Simulation summary

rev-vdW-DF2 gives the loss of one I atom from adsorbed SiI2N(CH3)2 to the Si/Ti-terminated Ti5Si3(0001) surface, leaving SiIN(CH3)2* and I* (remark: the program warned about an electronic state) a Si-I distance in the transition state (breaking bond) of 4.14 Å, a magnitude of the transition state's imaginary frequency (rigid slab) of 31 cm-1, a net Bader charge on the adsorbate in the transition state of -1.26 e and a zero-point correction to the forward barrier of -0.02 eV.
rev-vdW-DF2 predicts that the reaction SiI2OC(CH3)(CHC(CH3)(O))* → SiIOC(CH3)(CHC(CH3)(O))* + I* on Ni/Si-terminated NiSi(010) (axes b < a < c) (remark: the barrier may be too low, as DFT didn't follow the whole path) has a Si-I distance in the transition state (breaking bond) of 3.23 Å, a magnitude of the transition state's imaginary frequency (rigid slab) of 25 cm-1, a net Bader charge on the adsorbate in the transition state of -1.31 e and a zero-point correction to the forward barrier of 0.00 eV.